First-principles data

In5AlP5Bi [P3m1] by HSE06 -> density of states within about 0.4 eV of the Fermi level 0.085 states/eV per atom
BaLaMn2S5 [P4/mmm], under biaxial strain of -0.75% in the (001) plane by PBEsol -> lattice constant a 4.643 Å, lattice constant c 8.849 Å, density 4.756 g/cm³, mean distance to the nearest neighbour 2.502 Å, shortest distance from S to its first shell of neighbours 2.307 Å, longest distance from S to its first shell of neighbours 2.344 Å
Cr2CN [Pmma] by r2SCAN -> density 6.600 g/cm³, mean distance to the nearest neighbour 2.025 Å
C3H5N3O4 [Cc], under an applied pressure of 6 GPa by rVV10 -> theoretical smallest direct gap 3.171 eV
SiF4 [I-43m] by r2SCAN+D3(BJ) -> Poisson's ratio (Hill average) 0.296
AgCu5P [P4/mmm] by LDA -> density of states within about 0.2 eV of the Fermi level 0.332 states/eV per atom
Mn6RuPd [Pm-3] by r2SCAN (remark: not the ground state; doubtful) -> theoretical band gap 0.00 eV
In2Ga3As2Sb3 [R3m], -0.8% biaxial strain in the (0001) plane by PBEsol -> volume 28.2 Å³ per atom
FeRhNi4 [Amm2], under biaxial strain of +2% in the (001) plane by PET-OMat-S (machine-learned potential) -> volume 11.9 Å³ per atom
Ni2SiO4 [Fd-3m], at 10 GPa by HLE17 -> net moment 0.57 μB per atom
VRhCoIr [Pmmm] by r2SCAN -> density of states within about 0.2 eV of the Fermi level 0.524 states/eV per atom, mean Fermi velocity 4.533 10⁵ m/s
Mg2Hf2Ti [I4/mmm] by r2SCAN -> energy of formation 0.02 eV per atom
CoCu4Ag4 [I4/mmm] by PBEsol+DMFT (remark: not the ground state) -> largest lasting moment of a d shell in the paramagnet 1.792 μB, largest instantaneous moment of a d shell 1.913 μB
Ba3Au2Zn2P4 [P-3m1], at 2 GPa by v2-sregTM -> density of states within about 0.4 eV of the Fermi level 0.183 states/eV per atom
Ga3B3As4P2 [P3m1] by r2SCAN -> hole mass (harmonic mean over directions) 0.208 m_e
TiMn2Se6 [P-3m1] by rMS-RPBEl -> density of states within about 0.2 eV of the Fermi level 0.255 states/eV per atom, spin polarisation near the Fermi level 46.23 %, largest spin moment on one atom 3.217 μB